Simulation summary

compound; symmetry; functional; result
NaAu(IO3)4; P1; DFT (r2SCAN); "field gradient Vzz (Au) 14.1 ×10²¹ V/m²; field gradient's asymmetry (Au) 0.29"
Ca₃AuZn₃; C2/m; DFT (r2SCAN); "field gradient Vzz (Au) -11.4 ×10²¹ V/m²; field gradient's asymmetry (Au) 0.83; quadrupole coupling size (Au) 151 MHz; highest NQR line (Au) 83.7 MHz"
La₂IrO₆; P2₁/c; DFT (r2SCAN); "field gradient Vzz (Ir) -6.87 ×10²¹ V/m²; field gradient's asymmetry (Ir) 0.92"
CsTlHgBr₄; P2₁/m; r2SCAN+rVV10; "field gradient Vzz (Hg) -12.3 ×10²¹ V/m²; field gradient's asymmetry (Hg) 0.06; quadrupole coupling size (Hg) 115 MHz; highest NQR line (Hg) 57.6 MHz"
Au₂PtIn; I4̄m2; DFT (r2SCAN); "field gradient Vzz (Pt) 3.38 ×10²¹ V/m²; field gradient's asymmetry (Pt) 0.07"
Au₂SbF₈; C2/m; r2SCAN+rVV10; "field gradient Vzz (Au) -17.7 ×10²¹ V/m²; field gradient's asymmetry (Au) 0.79; quadrupole coupling size (Au) 235 MHz; highest NQR line (Au) 129 MHz"
C₈H₁₂HgN₂S₂; C2/c; r2SCAN+rVV10; "field gradient Vzz (Hg) -39.1 ×10²¹ V/m²; field gradient's asymmetry (Hg) 0.63"
VNi₂PdPt; P2₁/m; DFT (r2SCAN); "field gradient Vzz (Pt) -6.25 ×10²¹ V/m²; field gradient's asymmetry (Pt) 0.08"